Calculated properties

Q: What does r2SCAN meta-GGA give for In14WN16 (Pmn21)?
A: The calculated electronic band gap is 0.49 eV.

Q: What does r²SCAN+rVV10 give for RaAg2SiSe4 (I222)?
A: The net spin moment is 0.00 μB per atom.

Q: What does r2SCAN meta-GGA give for In18WN20 (P21/m)?
A: The formation enthalpy is -0.10 eV atom⁻¹.

Q: What does r²SCAN+rVV10 give for the (0001) surface of AlAsO3 (P6322)?
A: The ionization energy is 6.08 eV.

Q: What does the study of a defect (r²SCAN, against HSE06's band edges, with one trapped carrier's self-interaction removed) give for a H interstitial in Pb4Zr3TiO12 (I4mm)?
A: The E_form (mid-gap Fermi level, growth conditions favoring the defect) is -0.04 eV.

Q: What does the study of a defect (r²SCAN, against HSE06's band edges) give for a F interstitial in BeAl2O4 (Pnma)?
A: The E_form (mid-gap Fermi level, growth conditions favoring the defect) is 4.30 eV and the interstitial incorporation energy of fluorine from its elemental phase, with the Fermi level at the centre of the band gap is 1.37 eV.

Task: estimate the r²SCAN+rVV10 result for Ba4Ir6O19 (I23).
Answer: modulus of rigidity (G) 50 GPa and elastic modulus 132 GPa

Q: What does r2SCAN meta-GGA give for HfTi2O6 (Pm) (no spin)?
A: The formation enthalpy is -3.47 eV atom⁻¹.

Q: What does r2SCAN meta-GGA give for YHf5Zr10O29F (P1)?
A: The ρ is 6.99 g/cm^3, the formation energy ΔEcp relative to the most competing phases is 80 meV/atom and the cohesive energy Ec is 7.47 eV atom⁻¹.

Task: estimate the r²SCAN+rVV10 result for the (0001) surface of BiSb3Te6 (R3m) (same facet, different termination).
Answer: surface formation energy 0.17 J m-2

Q: What does HSE06 hybrid DFT give for LaZn3N3 (P63/mmc)?
A: The calculated electronic band gap is 1.90 eV.

Q: What does a search for surface states (r²SCAN+rVV10) give for (H3O)NH4Ge2I6 (R3) (remark: may differ on a face or cut of like energy)?
A: The calculated combined extension of occupied and unoccupied surface states into the gap is 0.00 eV, the calculated in-gap extent of occupied surface states above the bulk VBM is 0.00 eV and the calculated extent of unoccupied surface states into the band gap is 0.00 eV.

Q: What does r2SCAN meta-GGA give for CsPt3In4 (P4/mmm)?
A: The V/N is 26.5 Å^3/atom.

Task: estimate the r2SCAN meta-GGA result for Y23AgAl8O48 (P1).
Answer: net spin moment 0.00 μB per atom

Task: estimate the HSE06 hybrid DFT result for MgZn5Ti12O30 (P1).
Answer: calculated electronic band gap 4.32 eV

Task: estimate the r2SCAN meta-GGA result for Re7CN2 (P3m1).
Answer: V/N 11.8 Å^3/atom

Q: What does HSE06 hybrid DFT give for YAlS3 (C2/c)?
A: The calculated electronic band gap is 3.35 eV.

Task: estimate the HSE06 hybrid DFT result for Cd2Zn2PSe2Br (Pc).
Answer: calculated lowest direct bandgap 2.10 eV and calculated E_gap with SO coupling 2.03 eV

Measurements on In0.25Ga0.75As (alloy, F-43m) find a band gap of 1.18 eV (film, strained on GaAs, optical measurement).
Task: estimate the HSE06+D3 result for famatinite InGa3As4.
Answer: calculated electronic band gap 1.25 eV

Q: What does r²SCAN+D4 give for Pt14Te25 (Cm)?
A: The net spin moment is 0.00 μB per atom.

Task: estimate the r²SCAN+rVV10 result for InPaO3 (R3m).
Answer: formation enthalpy -2.87 eV atom⁻¹

Task: estimate the r²SCAN+U, at the ground state's structure result for Cs8K4La4H3F21 (P-1).
Answer: estimated energy of the trivalent cerium 5d state below the bottom of the conduction band 1.04 eV

Q: What does r2SCAN meta-GGA give for BaY2Hf4Se12 (C2/m)?
A: The formation enthalpy is -1.81 eV atom⁻¹.

Q: What does r2SCAN meta-GGA give for La3RuPt2In3 (Pnma)?
A: The V/N is 23.6 Å^3/atom.